Simulation summary

r²SCAN gives an excess oxygen atom in a-Al₆₀Ti₄₀ (in one cell, at the highest saddle of the easiest endless path, with nearby atoms Al 1.83, Ti 1.91, Ti 1.98, Al 2.00 Å away) (remark: a learned potential made the glass) an approximate partial molar volume of oxygen (per atom) of 9.1 Å³, a change in the cell's magnetic moment on adding O of 0.17 μB and a largest displacement of any host atom (here Ti) of 0.29 angstrom.